Computed values

According to DFT (r2SCAN), the 15 non-hydroxyl O atoms (those within 4 Å of the defect) at interstitial H (charge +1; as a hydroxyl; nearest metals Ga at 2.4 Å, In at 2.8 Å, Ga at 2.8 Å, In at 3.0 Å and Ga at 3.1 Å) in amorphous indium gallium oxide with an atomic In:Ga ratio of 1:2 (remark: not checked against measurements; a learned potential made the glass; without the cell's charged background, about 0.2 eV higher per unit of positive charge) has an average initial-state O 1s core-level binding energy shift relative to the same atoms in the defect-free structure of 0.09 eV.
According to one-shot HSE06 on r2SCAN+rVV10 orbitals and geometries, a vacuum-separated Hf0.5Zr0.5O2 (100) slab containing 6 cation planes and constructed from the non-centrosymmetric orthorhombic structure (space group Pca2_1) (polar axis c, Hf and Zr in alternate planes, 1×2 cell, bare, doped with 1 Ta for Hf and 1 N for O per 51 Å² cell, dopants in the outermost cation layer at the face with the lower vacuum level before doping) (remark: not checked against measurements; the doped film is only metastable) has a solution energy, taking up monoclinic TaON and giving off monoclinic HfO2 of -0.162 eV per Ta.
According to HSE06-D3(BJ)//r2SCAN+rVV10 with a ωB97M-V cluster correction, the etch step (*Ge)GeH2Cl + H(g) → *Ge• + GeH3Cl(g) (H• breaking the last Ge-Ge back bond) on H-terminated Ge(111) with one H per top-layer Ge atom (1.25 nm^2 surface supercell) (remark: r2SCAN+rVV10 missed its lab check on barriers; semilocal DFT tends to lower or remove radicals' barriers) has an activation energy from the adsorbed state of 0.27 eV, a TS energy relative to separated reactants of 0.31 eV, a reverse activation energy from the adsorbed products of 1.53 eV and an overall activation energy with desorption included, taken as the largest climb from any state to a later one of 0.36 eV.
According to rev-vdW-DF2, HCHO adsorbed on C2H5-precovered Ru(0001) with 5.9 C2H5 per nm² (cell cross-section 1.02 nm^2) (remark: this method missed its lab check on clean surfaces) has an adsorption energy E_ads (negative = bound) of -0.82 eV and a coverage-induced change in adsorption energy from the clean surface (positive if weaker) of 0.57 eV.